Computed values

Crystal  Space group  System  Functional  Result
SiC2N4  No. 224  -  SCAN+rVV10  calculated band gap 4.76 eV
W3HfSe5Te3  No. 156  -  PBEsol+SOC  density of states within about 0.4 eV of the Fermi level 0.510 states/eV per atom
Zn2HgBeS3Se  No. 8  -  r²SCAN  volume 20.5 Å³/atom
Hf3Sn  Pm-3n  on the lattice of Nb3Sn  r²SCAN  density of states within about 0.2 eV of the Fermi level 0.984 states/eV per atom; shear modulus (Hill average) 70.72 GPa; Young's modulus (Hill average) 189.8 GPa; elastic constant C11 371.7 GPa; elastic constant C12 114.4 GPa; elastic constant C44 46.28 GPa